formula; space group; method; result
Mg2Ge2P3As; No. 5; DFT (PBEsol); bulk modulus 65 GPa
LiCuAg3Zn4; No. 44; HSE06 hybrid DFT; volume 15 Å³ per atom
Fe4Pt3Pd; No. 12; HISS; "density of states within about 0.2 eV of the Fermi level 0.234 states/eV per atom; spin polarisation near the Fermi level -21.01 %; largest spin moment on one atom 3.499 μB"
SnSi5N8; I-4; DFT (PBEsol); static dielectric constant 11